LaCu in Pnma, (001) slab
functional: DFT-r2SCAN
surface energy γ: 1.04 J m⁻²